Simulation summary

1. α-Al2O3 (R-3c), Mg on Al's site next to Y on Al's site, charge +1, spin 1, about C1 symmetry, nucleus: O with 4 Al at 1.88 to 2.05 Å, 2.44 Å from the atom with the most spin: DD-PBE0 on HSE06 geometries ¹⁷O isotropic hyperfine coupling constant -12.6 MHz, anisotropic ¹⁷O hyperfine coupling constant b (A∥ = a + 2b) -12.9 MHz, nuclear quadrupole coupling constant of ¹⁷O -1.10 MHz, ∫(ρ↑ − ρ↓) dV over the atom's Voronoi cell 0.146 electrons
2. Hf1 O4 Zr1 (Pc), F–W defect pair (F_O–W_Hf), polar orthorhombic phase, Hf and Zr in alternate (001) planes, charge -1, spin 1, on the O site with 2 Hf and 1 Zr at a mean 2.11 Å, about C1 symmetry, nucleus: O with 2 Zr at 2.13 to 2.25 Å, 1 W at 2.15 Å and 1 Hf at 2.21 Å, 2.15 Å from the atom with the most spin: r²SCAN on HSE06 geometries (remark: in a test radical the isotropic part was over 25% off the all-electron value) ¹⁷O isotropic hyperfine coupling constant -7.25 MHz, anisotropic ¹⁷O hyperfine coupling constant b (A∥ = a + 2b) 2.31 MHz